Calculated properties

crystal & symmetry & system & theory & remark & result & lab value \\
\hline
Sn(OH)Br & R3m & - & r²SCAN+rVV10 & - & enthalpy of formation -0.94 eV atom⁻¹ & - \\
Ni$_{2}$MnGeO$_{6}$ & P1, #1 & - & r²SCAN+U & the magnetic order is undecided & net magnetization 0.70 μ_B/atom & - \\
CoWO4(CO2) & Pc & - & r²SCAN+U & - & largest atomic magnetic moment 2.61 Bohr magnetons; net magnetization 0.00 T; FM stabilisation energy against the most favourable competing order -5 meV per magnetic atom & - \\
MgSe (magnesium selenide) & F$\bar{4}$3m, #216 & - & r²SCAN+rVV10 & - & enthalpy of formation -1.29 eV atom⁻¹ & MgSe (NaCl type (B1), Fm-3m): formation enthalpy -272 kJ/mol (298 K) \\
copper cobalt oxide CuCo$_{3}$O$_{4}$ & R$\bar{3}$m, #166 & - & r²SCAN+U & - & bulk modulus B 151 GPa & - \\
intermetallic CsBaBi & Pnma, #62 & (100)-oriented surface & r²SCAN+rVV10 & - & E$_{vac}$ − E$_{VBM}$ 2.25 eV & - \\
lutetium tin oxide Lu$_{2}$SnO$_{4}$ & P2/c, #13 & - & r²SCAN+rVV10 & - & density 8.63 g/cc; E$_{hull}$ (compound itself excluded from the hull) 102 meV atom⁻¹; E$_{coh}$ per atom 6.56 eV atom⁻¹ & - \\
Al$_{2}$SiTe & I$\bar{4}$2d, #122 & (101)-oriented surface & r²SCAN+rVV10 & may be polar & specific surface energy 0.94 J/m² & - \\
lanthanum hafnium niobium oxide LaHfNbO$_{5}$ & Pca2$_{1}$, #29 & - & r²SCAN & - & enthalpy of formation -3.44 eV atom⁻¹ & - \\
SrB$_{6}$O$_{10}$ (strontium hexaborate) & P2$_{1}$, #4 & - & HSE & - & average volume per atom 8.0 Å³/atom & - \\
chromium tin telluride Cr$_{2}$SnTe$_{5}$ & R$\bar{3}$m, #166 & - & r²SCAN+rVV10 & - & density 6.45 g/cc; E$_{hull}$ (compound itself excluded from the hull) 22 meV atom⁻¹; E$_{coh}$ per atom 3.27 eV atom⁻¹; DOS at the Fermi level 0.40 per eV per atom & - \\
NaFeO$_{2}$ (sodium ferrite) & P31c, #159 & (11$\bar{2}$0)-oriented surface & r²SCAN & perhaps lowered by a distortion & specific surface energy 0.75 J/m² & - \\
tantalum bismuth oxide Ta$_{2}$Bi$_{2}$O & P1, #1 & - & r²SCAN+rVV10 & - & enthalpy of formation -0.82 eV atom⁻¹ & - \\
Ba2Ni2O5 & R32 & - & r²SCAN+U & - & FM stabilisation energy against the most favourable competing order -93 meV per magnetic atom & - \\
Au$_{2}$SbSe$_{3}$ & P$\bar{3}$m1, #164 & - & r²SCAN+rVV10 & - & density 9.68 g/cc; E$_{hull}$ (compound itself excluded from the hull) 247 meV atom⁻¹; E$_{coh}$ per atom 3.01 eV atom⁻¹; DOS at the Fermi level 0.52 per eV per atom & - \\
gallium nitride Ga$_{2}$N & P222$_{1}$, #17 & - & r²SCAN & - & enthalpy of formation -0.40 eV atom⁻¹ & - \\